At the DFT-PBEsol level, a (331)-oriented surface of IrBe2Al (space group Fm-3m, #225) shows a surface energy of 1.64 J/m².
According to r2SCAN+rVV10, a (0001)-oriented surface of K6LiCoTa4O12F6 (space group P-3m1, #164) (spin-unpolarized) has a surface energy of 0.60 J/m².
According to phonons alone in r2SCAN, at 300 K, Mg2Hf2PdCdB6 (space group P3m1, #156) has a mean free path of electrons at 300 K in r2SCAN of 13.3 nm.
According to DFT (r2SCAN), Li3Be3As2P (space group P4/nmm, #129) has a volume of 13.9 Å³ per atom.
At the DD-r2SCANH level, calcite-type scandium orthoborate shows an excess of the least direct gap over the band gap by DD-r2SCANH of 0.00 eV.
According to Eliashberg theory (on r2SCAN's linear response, with PBEsol's spin-orbit correction), V2WC3 (space group P63/mmc) (spin-orbit: if heavy) has a superconducting temperature by isotropic Eliashberg theory of 0.0 K, a superconducting temperature by anisotropic Eliashberg theory in r2SCAN, with any correction for spin-orbit coupling of 0.0 K, an electron-phonon coupling λ of 0.24, a logarithmic mean energy of the phonons that couple in r2SCAN, with any correction for spin-orbit coupling of 43.1 meV, a Sommerfeld coefficient γ in r2SCAN, with any correction for spin-orbit coupling of 4.13 mJ/(mol K²) and a product of λ and the phonons' mean square energy in r2SCAN, with any correction for spin-orbit coupling of 679 meV².
According to DFT (r2SCAN), a (210)-oriented surface of MnRuSn (space group Pnma, #62) has a work function of 4.44 eV.
At the DFT (r2SCAN) level, C14 SrMg2 (space group P63/mmc, #194) shows a density of 2.41 g/cm³, an energy above competing phases of -39 meV/atom, a cohesive energy of 1.85 eV/atom and a states at Fermi level of 0.67 per eV per atom.
At the PBEsol, with the gap widened to HSE06's level, Ga2Si2As2TeSe (space group P3m1, #156) (carriers: holes) shows an electronic permittivity with the gap widened to HSE06's of 9.3 and a static permittivity with the gap widened to HSE06's of 10.6.
According to DFT (r2SCAN), Ba5Bi6O18 (space group C2/c, #15) has a formation energy of -1.83 eV per atom.
According to DFT (r2SCAN), HfSnO4 (space group P2/c) has a lattice thermal conductivity along a at 300 K by the Boltzmann equation in r2SCAN of 16.69 W/(m K), a lattice thermal conductivity along b at 300 K by the Boltzmann equation in r2SCAN of 12.52 W/(m K), a lattice thermal conductivity along c at 300 K by the Boltzmann equation in r2SCAN of 18.45 W/(m K), a free path beyond which half of the heat is carried at 300 K by the Boltzmann equation in r2SCAN of 77.2 nm, a mean lattice thermal conductivity with one isotope of each element at 300 K by the Boltzmann equation in r2SCAN of 16.07 W/(m K) and a share of the heat-carrying phonons' scattering that is by four-phonon collisions at 300 K by the Boltzmann equation in r2SCAN of 2.7 %.
At the an index that was given by hand level, TiMoSb3 (space group P-4c2, #116) (gap: HSE06) (remark: with an index that was given by hand) shows a mask's difference in best focus between two pitches of 7.9 nm, a thickness for an optical density of 3 at 193 nm of 39 nm, a contrast of the mask's dense lines of 92.8 %, a film's refractive index n at 193 nm of 1.80 and a film's extinction coefficient k at 193 nm of 2.70.